Computed values

Formula	Symmetry	System	Method	Remark	Result
Ge(111) whose top-layer Ge atoms each carry one H	-	etch step (*Ge)Ge(OH)3 + H(g) → *Ge• + GeH(OH)3(g) (H• breaking the last Ge-Ge back bond), 1.25 nm² cell	r²SCAN+rVV10	this method missed its lab check on barriers; no saddle was found; semilocal DFT tends to lower or remove radicals' barriers	forward activation energy, relative to the initial state (IS) 0.00 eV; overall energy barrier, desorption included (largest energy rise from any state to any later state) 0.35 eV
Cu-segregated Ir(111)/wz-AlN(000-1) coincidence interface, N-terminated	-	one solute atom per 0.77 nm², matched at 4:3 surface cells, rotated by 30°, AlN strained by 1% and 1%	DFT-PBEsol	the same calculation in r2SCAN missed its lab check; an idealized interface, with no sites tried inside the AlN; the fracture surfaces are metastable; includes a transfer of charge that parted faces wouldn't have	free-surface minus interface segregation energy per solute atom (Rice-Wang, negative = embrittling), with the solute on the AlN fracture surface -0.09 eV
antipolar orthorhombic (Pbca) HfO2 with Lu on 6.25% of the cation sites and compensating vacancies on 1.56% of the O sites	-	clamped to the polar phase's (001) plane at -2% biaxial strain, in its own lowest orientation, one quasi-random Hf30Lu2O63 cell	r²SCAN+rVV10	not checked against measurements	shortest pseudocubic lattice parameter 4.929 Å; length of the middle pseudocubic axis 5.134 Å; longest pseudocubic axis 5.238 Å
single-atom N adsorbate on the mixed Si+Ti termination of Ti5Si3(0001)	-	-	r²SCAN+rVV10//rev-vdW-DF2	the same calculation in rev-vdW-DF2 missed its lab check; run without spin, with rev-vdW-DF2's change with spin added; the program warned about an electronic state; an adsorbed atom has sunk below the surface	E_f (vs. NH3(g), H2(g)) -3.49 eV
H-terminated Si0.5Ge0.5(100)-(2×1) surface with one H per dimer atom	-	etch step H(g) → H (on its neighbour Si), with the surface's Ge-Si parted (the first reaction of H• near the Ge-Si dimer bond of (*Si)2(*SiH)GeH), near the site: one Si atom starts bonded to H at 1.49, Ge at 2.38, Ge at 2.39, Ge at 2.44 Å, 1.22 nm² cell	HSE06-D3(BJ)//r²SCAN+rVV10	not checked against measurements; one random arrangement of the alloy	reaction energy referenced to the separated reactants -1.12 eV
amorphous indium-gallium oxide (1:1 In:Ga)	-	Ga atom (bonded to 4 O; 3.72 Å from the defect) at interstitial H (charge -1; as H on metal; nearest metals In at 1.8 Å, In at 2.0 Å, Ga at 3.1 Å, Ga at 3.5 Å and Ga at 3.7 Å)	DFT-r2SCAN	not checked against measurements; a learned potential made the glass; usually not the lowest form at this charge; without the cell's charged background, about 0.2 eV higher per unit of positive charge; with the core hole its sign may differ	initial-state Ga 1s binding energy relative to the average for gallium in the defect-free film 0.26 eV; initial-state gallium 1s core-electron binding energy minus that of the same atom without the defect 0.01 eV
ferroelectric orthorhombic HfO2	-	pair made of Hf-site Sr and Hf-site Sr (Sr_Hf–Sr_Hf), charge 0, spin 1, about C1 symmetry, nucleus: Hf with 7 O at 2.02 to 2.27 Å, 4.01 Å from the atom with the most spin	DFT-HSE06	the electron may be partly the host's own	atomic spin population (Voronoi partitioning) 0.010 electrons; net p-electron spin within the atom's projector augmented-wave sphere 0.003 electrons; d-orbital spin population in the atom's PAW sphere 0.006 electrons
BN	F-43m	pair made of B-site Si and a N vacancy defect (Si_B–Vac_N), charge -1, spin 1/2, about C1 symmetry, nucleus: B with 3 N at 1.54 to 1.56 Å and 1 Si at 2.14 Å, with the most spin	DFT-HSE06	in a test radical the isotropic part was over 25% off the all-electron value	principal ¹¹B hyperfine coupling constant of smallest magnitude 157 MHz; principal ¹¹B hyperfine coupling constant with the second-largest absolute value 160 MHz; largest-magnitude principal value of A(¹¹B) 245 MHz; core-polarization contribution to the ¹¹B isotropic hyperfine coupling constant -34.4 MHz
Si diffusion along the coincidence interface of Rh(111) with N-terminated TiN(111)	-	matched at 16:13 surface cells, rotated by 13.9°, TiN strained by -0.4% and -0.4%	DFT-PBEsol	the same calculation in r2SCAN missed its lab check; an idealized interface	segregation energy, E_seg, with respect to the most stable bulk site in Rh (negative for attraction) -0.19 eV
N2O* → NO* + N* on Rh(111) precovered with 9.9 O/nm²	-	1.01 nm² cell	harmonic transition-state theory on r²SCAN+rVV10//rev-vdW-DF2	the same calculation in rev-vdW-DF2 missed its lab check on clean surfaces' barriers; the layer rearranges into a higher form than its reference, and a lower one may exist; the barrier may be far too high, as the path may not begin at the reactant's lowest pose; the search may have missed a lower arrangement of the layer; the saddle is mainly another motion than the bond's breaking; the slab's lower magnetic state isn't used	log10 of the reverse rate constant in s⁻¹ at 300 °C, per site at unit coverages 0.7
reaction Pt(CH3)2(Cp)* → Pt(CH3)(Cp)* + CH3* on Pt(111)	-	-	optB88-vdW//rev-vdW-DF2	the same calculation in rev-vdW-DF2 missed its lab check; an adsorbate's ring lies on the surface, and has nearly left its metal	ETS − EIS, with the adsorbed reactant as initial state 0.62 eV
beta-Si3N4	-	pair made of H in an interstitial position and H in an interstitial position (H_i–H_i), net spin 1 μB at charge -1 and 0 μB at charge -2, in a metastable form at charge -2	DFT-HSE06	one charge is never the lowest (negative U); the pair isn't bound at some charges; such values missed their lab check	E_rel (q = -1, from the q = -2 geometry) 2.02 eV; Huang–Rhys factor in charge state -1, starting from the geometry of charge state -2 41; ħω_eff, charge state q = -1, along the -1/-2 configuration coordinate 46 meV; ħω_eff, charge state q = -2, along the -1/-2 configuration coordinate 53 meV; luminescence band width at 0 K for capture of a hole by the defect with charge -2 0.80 eV
TiN(111) with a complete O monolayer at the would-be N positions and 1/3 ML of H bound to O	-	F atom (bonded to C; one of 2 alike) of intact adsorbed CF2, coverage 1.08 per nm²	r²SCAN on r²SCAN+rVV10 geometries	an idealized termination; at best metastable, as a reacted form is lower	net Bader charge of the fluorine atom in the ground state -0.68 e; Bader atomic charge q(F) in the core-hole final state, hole charge counted 0.03 e; Bader electrons gained by the adsorbate upon core-hole creation (overestimates the charge transfer) 0.47
amorphous In-Zn oxide (In:Zn = 1:1)	-	In atom (neighbours O at 2.01, 2.03 and 2.14 Å; nearest metal Zn at 2.88 Å; 2.89 Å from the defect) with the most spin in its sphere at an O vacancy holding one H (charge 0; as H on metal; the missing O was bonded to 1 In and 2 Zn; nearest metals Zn at 1.6 Å, In at 2.1 Å, Zn at 2.3 Å, In at 2.9 Å and Zn at 3.4 Å)	HSE06 on r²SCAN geometries	not checked against measurements; a learned potential made the glass; this method's Ga and In couplings were 30 to 70% too small in two measured radicals; the isotropic part lacks core polarization; this form is never the stable one in HSE06	¹¹⁵In isotropic hyperfine coupling constant 2930 MHz; smallest-magnitude principal value of the ¹¹⁵In hyperfine tensor 2828 MHz; ¹¹⁵In hyperfine coupling tensor principal component (intermediate in magnitude) 2829 MHz; ¹¹⁵In HFCC (largest-magnitude principal component) 3133 MHz
GaN(0001) (0.75 ML NH2 and 0.25 ML NH3 filling the Ga top sites) + 1.9 HF adsorbed per nm²	-	1.05 nm² cell	RPBE//r²SCAN+rVV10	the polar slab has an unscreened field	modification-induced vacuum level shift, measured against the potential deep inside the slab -0.26 eV
step Si3H8* + Cl* -> SiH3SiH2SiH2* + HCl* on Si-terminated tetragonal WSi2(112) at 8.0 Cl per nm² precoverage	-	1.24 nm² cell	optB88-vdW//rev-vdW-DF2	the same calculation in rev-vdW-DF2 missed its lab check on clean surfaces' barriers; the surface itself rearranges; the layer rearranges into a lower form than its reference; the layer has a lower arrangement that the search missed; the barrier may be too high, as the path starts above the reactants' lowest state; the layer rearranges into a higher form than its reference, and a lower one may exist; may include a further rebuilding of the surface	barrier height from the separately adsorbed reactants 2.12 eV; reverse activation energy relative to the separately adsorbed products 1.10 eV